According to DFT (r2SCAN), an O atom (bonded to 2 In and 1 Ga; 2.57 Å from the defect) at interstitial H (charge -1; as H on metal; nearest metals Ga at 1.8 Å, In at 1.9 Å, Ga at 2.7 Å, Zn at 3.0 Å and In at 3.1 Å) in InGaZnO4 (amorphous) (remark: such values missed their lab check; a learned potential made the glass; usually not the lowest form at this charge) has a quadrupole coupling C_Q of ¹⁷O of 5.77 MHz and a field-gradient asymmetry η of 0.28.

According to rev-vdW-DF2//r2SCAN+rVV10, the F-capped α-cristobalite SiO2 (101) facet (4.9 F per nm²) further modified by swapping out single O atoms for 2 F each at a density of 1.2 swaps per nm² (cell area 1.63 nm²) has a shift of the vacuum level from the unmodified surface (against the potential deep in the slab) of 0.06 eV.

At the HISS level, a Li-for-Hf substitution (LiHf) in monoclinic HfO2 (spin magnetic moments of 0 and 1 μB in charge states -1 and -2, respectively, metastable in charge state -2) (remark: one charge is never the lowest (negative U); one vibration describes it poorly; the host also self-traps holes; such barriers missed their lab check, and real ones can be far lower) shows a classical capture barrier from the configuration-coordinate curves (hole capture at charge -2) of 0.66 eV.